First-principles data

crystal & space group & theory & cohesion energy calculated with SO coupling [eV atom⁻¹] \\
\hline
orthorhombic TaCu2KS4 & Ama2, no. 40 & r2SCAN & 4.49 \\
LuTaO4 & I41/a & r2SCAN & 7.35 \\
rhombohedral HfVP3O12 & R3c, no. 161 & r2SCAN & 5.88 \\
tetragonal TaTiScO6 & P42nm, no. 102 & r2SCAN & 7.09 \\
HfTiNb6 & Cmmm & r2SCAN & 6.03 \\
triclinic W2Li2O7 & P-1, no. 2 & r2SCAN & 5.85 \\
K2WO2F4 & C2/m & r2SCAN & 4.80 \\
orthorhombic TaO2F5 & Imm2, no. 44 & r2SCAN+rVV10 & 4.80 \\